First-principles data

Crystal & Space group & Functional & Result \\
\hline
C$_{16}$H$_{11}$AgF$_{2}$N$_{3}$O$_{2}$P & No. 2 & r²SCAN+rVV10 & C$_{24}$ -2.4 GPa; C$_{25}$ -4.3 GPa; C$_{26}$ 0.5 GPa; C$_{34}$ -27.8 GPa; C$_{35}$ -51.6 GPa; C$_{36}$ 10.3 GPa \\
La-Ni-Cu compound La$_{3}$Ni$_{2}$Cu$_{4}$ & No. 12 & DFT (r2SCAN) & C$_{44}$ 10.5 GPa; C$_{55}$ 19.7 GPa; C$_{66}$ 11.8 GPa; C$_{15}$ -4.8 GPa; C$_{25}$ -18.8 GPa; C$_{35}$ -5.2 GPa \\